DFT results

When Sr on Hf's site next to Sr on Hf's site in HfO2 [Pca21] (charge -1, spin 1/2, about C1 symmetry, nucleus: Hf with 7 O at 2.02 to 2.29 Å, 3.99 Å from the atom with the most spin) is calculated with HSE06 (remark: the electron may be partly the host's own; the isotropic part lacks core polarization), the Hf-177 isotropic HFCC is 27.1 MHz and the ¹⁷⁷Hf dipolar HFC A_dip (A∥ = A_iso + 2A_dip) is 5.94 MHz.